Simulation summary

CaF₂ (calcium difluoride) (Pmc2₁), (010) surface plane, 8.3 Å thin film by GGA-PBEsol -> ionization potential 7.7 eV [experiment: CaF2 (Fm-3m): ionisation energy 11.96 eV (printed as work function, counted from valence band top)]
Ti4VCrC4 (C2/m), neutral Ti vacancy (site 1 of 2), 30-atom cell by LDA -> density of states within about 0.4 eV of the Fermi level 0.553 states/eV per atom
SiC (carborundum) (P6₃/mmc), (101̄0) surface plane, 7.4 Å thin film by GGA-PBEsol -> density of states within about 0.2 eV of the Fermi level 0.430 states/eV per atom
ZnSiN₂ (zinc silicon nitride) (R3m), (112̄0) surface plane, 9.2 Å thin film by vdW-DF-cx -> calculated band gap 1.2 eV